{"formula": "Hf2Ga", "sg": "P63/mmc", "xc": "r2SCAN meta-GGA", "density [g/cm³]": 12.30, "energy above competing phases [meV/atom]": 99, "cohesive energy [eV/atom]": 5.55, "states at Fermi level [per eV per atom]": 0.88}
{"formula": "Sc3Se4", "sg": "Cmmm", "xc": "r2SCAN meta-GGA", "density [g/cm³]": 4.70, "energy above competing phases [meV/atom]": -9, "cohesive energy [eV/atom]": 5.13, "states at Fermi level [per eV per atom]": 0.29}
{"formula": "Ra3Hf8N12", "sg": "P321", "xc": "r2SCAN meta-GGA", "density [g/cm³]": 10.79, "cohesive energy [eV/atom]": 6.53, "states at Fermi level [per eV per atom]": 0.126}
{"formula": "La2Os3Zn", "sg": "P63/mmc", "xc": "r2SCAN meta-GGA", "density [g/cm³]": 13.09, "cohesive energy [eV/atom]": 5.68, "states at Fermi level [per eV per atom]": 0.824}
{"formula": "Co5Pt4", "sg": "C2/m", "xc": "r2SCAN meta-GGA", "density [g/cm³]": 15.11, "cohesive energy [eV/atom]": 5.22, "states at Fermi level [per eV per atom]": 0.742}
{"formula": "ThPo2", "sg": "Pnma", "xc": "r2SCAN meta-GGA", "density [g/cm³]": 9.15, "energy above competing phases [meV/atom]": -59, "cohesive energy [eV/atom]": 4.52}
{"formula": "AlSiTe", "sg": "R-3m", "xc": "r²SCAN+D4", "density [g/cm³]": 3.71, "energy above competing phases [meV/atom]": 2}
{"formula": "Na3LiMg(SO4)3", "sg": "Ia-3", "xc": "r2SCAN meta-GGA", "density [g/cm³]": 2.99, "cohesive energy [eV/atom]": 4.48}
{"formula": "Pd7Al13", "sg": "Pm", "xc": "r2SCAN meta-GGA", "density [g/cm³]": 5.64, "energy above competing phases [meV/atom]": 23, "cohesive energy [eV/atom]": 4.46, "states at Fermi level [per eV per atom]": 0.20}
{"formula": "Mo2SiO6", "sg": "Pbcn", "case": "non-spin-polarized", "xc": "r2SCAN meta-GGA", "density [g/cm³]": 5.99, "cohesive energy [eV/atom]": 5.98}
{"formula": "Cu3MoAsSe3", "sg": "R3m", "xc": "r2SCAN meta-GGA", "density [g/cm³]": 5.70, "energy above competing phases [meV/atom]": 10, "cohesive energy [eV/atom]": 3.80}
{"formula": "Li2MgPtTi2O8", "sg": "P43212", "xc": "r2SCAN meta-GGA", "density [g/cm³]": 5.07, "energy above competing phases [meV/atom]": 21, "cohesive energy [eV/atom]": 5.55}
{"formula": "ordered InSb0.25As0.75", "sg": "Cmcm", "xc": "r²SCAN+rVV10", "density [g/cm³]": 5.35, "energy above competing phases [meV/atom]": 87, "cohesive energy [eV/atom]": 3.05}
{"formula": "Mg2Zn(CN2)3", "sg": "R-3c", "xc": "r2SCAN meta-GGA", "density [g/cm³]": 3.01, "energy above competing phases [meV/atom]": 20, "cohesive energy [eV/atom]": 5.24}
{"formula": "NiCo3Te8", "sg": "P2/m", "xc": "r2SCAN meta-GGA", "density [g/cm³]": 7.69, "energy above competing phases [meV/atom]": 37, "cohesive energy [eV/atom]": 3.23, "states at Fermi level [per eV per atom]": 0.38}
{"formula": "RbLi2TaSi4O12", "sg": "C2", "xc": "r2SCAN meta-GGA", "density [g/cm³]": 4.03, "energy above competing phases [meV/atom]": 13, "cohesive energy [eV/atom]": 6.15}
{"formula": "Pr3RhTe4", "sg": "I-42d", "xc": "r²SCAN+rVV10", "density [g/cm³]": 7.51, "energy above competing phases [meV/atom]": -16}
{"formula": "ZnV2O6", "sg": "P-1", "xc": "r2SCAN meta-GGA", "density [g/cm³]": 4.36, "energy above competing phases [meV/atom]": 10, "cohesive energy [eV/atom]": 5.42, "observed": "ZnV2O6 (C2): density 4350 kg/m³"}
{"formula": "LiY7Ir16O48", "sg": "P31m", "xc": "r2SCAN meta-GGA", "density [g/cm³]": 8.32, "energy above competing phases [meV/atom]": 77, "cohesive energy [eV/atom]": 5.47}
{"formula": "Be2Ga2Al4O11", "sg": "C2/c", "xc": "DFT (PBEsol)", "density [g/cm³]": 4.32, "energy above competing phases [meV/atom]": 86}
{"formula": "CaCdTe2", "sg": "R-3m", "xc": "r²SCAN+rVV10", "density [g/cm³]": 4.09, "energy above competing phases [meV/atom]": 314, "cohesive energy [eV/atom]": 3.05}
{"formula": "Fe", "sg": "Pmmm", "xc": "r2SCAN meta-GGA", "density [g/cm³]": 7.70, "energy above competing phases [meV/atom]": 72, "cohesive energy [eV/atom]": 4.59, "states at Fermi level [per eV per atom]": 0.69, "observed": "Fe (bcc, Im-3m): cohesive energy 99.5 kcal/mol (heat of sublimation); Fe (α, Im-3m): density 7.87 g/cm³"}
{"formula": "Ba16GdSc15O40", "sg": "Pm", "xc": "r2SCAN meta-GGA", "density [g/cm³]": 5.30, "energy above competing phases [meV/atom]": 42, "cohesive energy [eV/atom]": 6.32}
{"formula": "HfZr4N6", "sg": "Cmcm", "xc": "r2SCAN meta-GGA", "density [g/cm³]": 7.77, "energy above competing phases [meV/atom]": 39, "cohesive energy [eV/atom]": 7.10, "states at Fermi level [per eV per atom]": 0.24}